Relaxed structures from a DFT study of one impact of a neutral 25 eV Ar atom on bare Si(100), with buckled dimers (p(2×2)); on a line that passes 0.69 Å from Si at the top and 1.27 Å from Si 1.4 Å below the top

They can include metastable forms, forms that only their symmetry keeps from distorting, and reference structures, such as a clean host or a free molecule. Many lattices were held, and may come from another functional. Learned potentials proposed many of the starting structures, and made any amorphous part.

A slab after an impact (32 H and 144 Si atoms), relaxed in r2SCAN with the first 64 atoms held:
176
Lattice="10.8715 10.8715 0 -10.8715 10.8715 0 0 0 25.9" pbc="T T F"
H -1.903 3.509 2
H 3.515 3.532 2.007
H -0.791 4.62 2
H 4.622 4.638 2.007
H -4.622 6.233 2.007
H 0.791 6.251 2
H -3.515 7.339 2.007
H 1.903 7.362 2
H -7.338 8.945 2
H 3.533 8.945 2
H -1.92 8.968 2.007
H 8.951 8.968 2.007
H -6.227 10.056 2
H -0.814 10.074 2.007
H 4.644 10.056 2
H 10.057 10.074 2.007
H -10.057 11.669 2.007
H -4.644 11.687 2
H 0.814 11.669 2.007
H 6.227 11.687 2
H -8.951 12.775 2.007
H -3.533 12.798 2
H 1.92 12.775 2.007
H 7.338 12.798 2
H -1.903 14.381 2
H 3.515 14.404 2.007
H -0.791 15.492 2
H 4.621 15.51 2.007
H -4.622 17.105 2.007
H 0.791 17.123 2
H -3.515 18.211 2.007
H 1.903 18.234 2
Si 0 0 2.928
Si -2.718 2.718 2.928
Si 2.718 2.718 2.928
Si -5.436 5.436 2.928
Si 0 5.436 2.928
Si 5.436 5.436 2.928
Si -8.154 8.154 2.928
Si -2.718 8.154 2.928
Si 2.718 8.154 2.928
Si 8.154 8.154 2.928
Si -5.436 10.872 2.928
Si 0 10.872 2.928
Si 5.436 10.872 2.928
Si -2.718 13.589 2.928
Si 2.718 13.589 2.928
Si 0 16.307 2.928
Si -1.359 1.359 4.287
Si -4.077 4.077 4.287
Si 1.359 4.077 4.287
Si -6.795 6.795 4.287
Si -1.359 6.795 4.287
Si 4.077 6.795 4.287
Si -9.513 9.513 4.287
Si -4.077 9.513 4.287
Si 1.359 9.513 4.287
Si 6.795 9.513 4.287
Si -6.795 12.231 4.287
Si -1.359 12.231 4.287
Si 4.077 12.231 4.287
Si -4.077 14.948 4.287
Si 1.359 14.948 4.287
Si -1.359 17.666 4.287
Si 0.001 2.71 5.648
Si -2.709 5.432 5.6
Si 0.019 8.148 5.615
Si -8.16 10.874 5.615
Si 2.702 10.892 5.637
Si 8.14 10.869 5.645
Si -5.426 13.577 5.627
Si 5.418 13.614 5.637
Si -2.718 16.308 5.631
Si 0.006 19.02 5.635
Si 2.722 5.429 5.66
Si -5.435 8.151 5.653
Si 5.419 8.165 5.661
Si -2.705 10.86 5.657
Si 0.003 13.589 5.666
Si 2.719 16.311 5.668
Si -1.376 4.096 6.961
Si -4.021 6.783 6.964
Si 1.349 6.817 6.997
Si -6.823 9.53 6.974
Si -1.29 9.506 6.984
Si 4.03 9.545 7.006
Si -9.526 12.176 6.99
Si -4.077 12.233 6.997
Si 6.743 12.235 6.969
Si 1.399 12.258 7.043
Si -6.793 14.894 6.992
Si -1.374 14.958 7.004
Si 4.107 14.987 7.046
Si -4.093 17.632 6.987
Si 1.355 17.683 7.02
Si -1.384 20.339 6.98
Si -0.026 5.452 8.323
Si -2.61 8.088 8.3
Si 8.122 8.12 8.343
Si -5.457 10.868 8.325
Si -8.147 13.506 8.334
Si 8.117 13.602 8.264
Si -5.426 16.242 8.34
Si -0.014 21.662 8.332
Si -5.323 5.46 8.389
Si -8.156 8.203 8.377
Si 2.682 8.185 8.374
Si 0.057 10.853 8.38
Si 5.346 10.946 8.36
Si -2.735 13.598 8.369
Si 2.753 13.644 8.434
Si -0.048 16.352 8.364
Si -3.967 9.514 9.499
Si 9.473 12.224 9.535
Si 1.348 4.057 9.573
Si 4.074 6.765 9.602
Si 6.719 9.533 9.583
Si -6.655 6.925 9.65
Si -1.291 12.272 9.651
Si 1.391 15.091 9.703
Si -1.349 6.749 9.804
Si -6.828 12.15 9.773
Si -4.114 14.892 9.796
Si 6.837 14.877 9.765
Si -1.457 17.616 9.779
Si 1.271 20.305 9.797
Si 1.364 9.52 9.854
Si 4.072 12.299 9.882
Si -0.069 2.728 10.843
Si 8.032 10.969 10.844
Si 2.705 5.403 10.91
Si 5.398 8.157 10.933
Si -2.681 10.856 10.896
Si 0.03 13.673 10.999
Si 2.867 16.468 10.951
Si -5.174 8.277 11.062
Si -8.252 10.814 11.128
Si -2.656 5.288 11.183
Si -0.01 8.106 11.211
Si -5.511 13.533 11.162
Si -2.801 16.268 11.204
Si -0.149 18.957 11.183
Si 2.696 10.925 11.259
Si 5.479 13.66 11.29
Si 9.329 9.623 12.202
Si 1.222 1.404 12.259
Si -4.451 6.272 12.335
Si -4.258 11.9 12.327
Si 4.053 4.189 12.44
Si 1.357 6.607 12.443
Si -1.539 9.466 12.418
Si -1.206 3.928 12.484
Si 6.597 6.781 12.457
Si 4.184 9.514 12.469
Si 6.847 12.12 12.493
Si 1.26 12.367 12.521
Si -1.365 14.867 12.472
Si 4.331 15.462 12.454
Si 2.899 17.858 12.828
Si -7.698 9.337 12.903
Si -5.383 9.836 12.895
Si 1.991 3.41 13.135
Si -3.625 8.306 13.137
Si 7.373 8.84 13.147
Si -2.196 12.73 13.123
Si 2.129 14.609 13.106
Si 3.4 7.441 13.164
Si 0.658 18.124 13.255
Si 10.503 11.141 13.538
Si 8.8 12.889 13.559
Si -0.567 11.269 13.735
Si 5.866 10.43 13.842
Si 0.432 4.948 13.865
Si 4.946 5.861 13.87
Si 0.298 15.835 13.873
Si 1.14 20.244 14.285
